Simulation summary

Nb on Al's site in InAl3P4 (space group P-43m) (an ordered alloy) was studied in DD-RSH-CAM, where its lower end of the stable charge-state range equals -1 e.
Within DD-RSH-CAM, Ti in an interstitial position in cubic ZnS (remark: a lower state may be missing; the guest may have taken a host atom's site; this method missed its lab check) is found to have a lower end of the stable charge-state range of 0.00 e.
Within r²SCAN with HSE06 band edges, Pd in an interstitial position in Al$_{7}$InN$_{8}$ (space group #8) (an ordered alloy) (remark: a lower state may be missing; a further charge may be stable) is found to have a lower end of the stable charge-state range of 0.00 e.
A Pt atom occupying a Hf lattice site in ZrHfO$_{4}$ (space group #4) (an ordered alloy) was studied in HSE06, where its lower end of the stable charge-state range equals -4 e.
Within r²SCAN with HSE06 band edges, a Pt atom occupying a Zn lattice site in Zn$_{3}$MgSe$_{4}$ (space group #215) (an ordered alloy) (remark: a charge may not be stable) is found to have a lower end of the stable charge-state range of -2 e.
Within HSE06, C in an interstitial position in Bi$_{3}$SbTe$_{6}$ (space group #166) (an ordered alloy) (remark: a lower state may be missing; a further charge may be stable; this method missed its lab check) is found to have a lower end of the stable charge-state range of -2 e.
Within HSE06, Pd in an interstitial position in Ge$_{4}$Se$_{3}$S (space group #2) (an ordered alloy) (remark: a lower state may be missing; a further charge may be stable; this method missed its lab check) is found to have a lower end of the stable charge-state range of 0.00 e.
A B atom occupying a Sc lattice site in Al$_{7}$ScN$_{8}$ (space group #8) (an ordered alloy) was studied in DD-RSH-CAM, where its lower end of the stable charge-state range equals 0.00 e.
Mg on Si's site in GeSi3 (space group P-4m2) (an ordered alloy, on the 2g site with 2 Si + 2 Ge neighbours at a mean 2.38 Å) was studied in HSE06 (remark: a charge may not be stable; a further charge may be stable; this method missed its lab check), where its lower end of the stable charge-state range equals -2 e.
Within r²SCAN+rVV10 with HSE06 band edges, a Sb atom occupying a Mg lattice site in CdMg$_{3}$Te$_{4}$ (space group #215) (an ordered alloy) is found to have a lower end of the stable charge-state range of -1 e.
Si in an interstitial position in ferroelectric orthorhombic ZrO$_{2}$ was studied in r²SCAN with HSE06 band edges (remark: a lower state may be missing; the guest may have taken a host atom's site; a further charge may be stable), where its lower end of the stable charge-state range equals -4 e.
Interstitial Si in InAlP2 (space group P-4m2) was studied in r²SCAN with HSE06 band edges (remark: a lower state may be missing; a charge may not be stable), where its lower end of the stable charge-state range equals -2 e.
Within DD-RSH-CAM, Ta in an interstitial position in AlN (remark: a lower state may be missing; a charge may not be stable; this method missed its lab check) is found to have a lower end of the stable charge-state range of -2 e.
Pt in an interstitial position in rhombohedral Bi$_{2}$Se$_{3}$ was studied in r²SCAN+rVV10 with HSE06 band edges (remark: a lower state may be missing; a further charge may be stable; this method missed its lab check), where its lower end of the stable charge-state range equals 0.00 e.
Within r²SCAN with HSE06 band edges, interstitial Mn in cubic SrTiO3 (space group Pm-3m) (remark: a lower state may be missing; a further charge may be stable) is found to have a lower end of the stable charge-state range of 1 e.
A Re atom occupying an In lattice site in AlIn$_{3}$As$_{4}$ (space group #215) (an ordered alloy) was studied in DD-RSH-CAM, where its lower end of the stable charge-state range equals 0.00 e.
Pt on Mo's site in 2H-MoSe2 (space group P63/mmc) was studied in DD-RSH-CAM (remark: a charge may not be stable), where its lower end of the stable charge-state range equals -2 e.
Within HSE06, a Pd atom occupying a Ti lattice site in tetragonal perovskite TiBaO$_{3}$ (remark: the perfect host is probably unstable at 0 K; a further charge may be stable; a lower state may be missing) is found to have a lower end of the stable charge-state range of -3 e.
A Pd atom occupying a Mg lattice site in normal spinel Al$_{2}$MgO$_{4}$ was studied in r²SCAN with HSE06 band edges, where its lower end of the stable charge-state range equals -2 e.
Within HSE06, Fe in an interstitial position in trigonal Te (space group #152) (remark: a lower state may be missing; a further charge may be stable; this method missed its lab check) is found to have a lower end of the stable charge-state range of 0.00 e.
Within r²SCAN+rVV10 with HSE06 band edges, As in an interstitial position in stibnite Sb$_{2}$S$_{3}$ (remark: a lower state may be missing) is found to have a lower end of the stable charge-state range of -3 e.
Interstitial Pt in CaF2 (space group Fm-3m) was studied in r²SCAN with HSE06 band edges (remark: a lower state may be missing; a further charge may be stable), where its lower end of the stable charge-state range equals -2 e.
A Nb atom occupying a Ga lattice site in Al$_{3}$GaP$_{4}$ (space group #215) (an ordered alloy) was studied in DD-RSH-CAM (remark: a charge may not be stable), where its lower end of the stable charge-state range equals -1 e.
P in an interstitial position in CdTe was studied in DD-RSH-CAM (remark: a lower state may be missing; a further charge may be stable; this method missed its lab check), where its lower end of the stable charge-state range equals -1 e.
Within HSE06, a Br atom occupying an O lattice site in Dy$_{2}$O$_{3}$ (space group #206) (remark: a lower state may be missing; a charge may not be stable; a further charge may be stable; this method missed its lab check) is found to have a lower end of the stable charge-state range of -1 e.
A Pd atom occupying a Sb lattice site in rhombohedral Sb$_{2}$Te$_{3}$ was studied in r²SCAN+rVV10 with HSE06 band edges (remark: a charge may not be stable; a lower state may be missing; a further charge may be stable; this method missed its lab check), where its lower end of the stable charge-state range equals -3 e.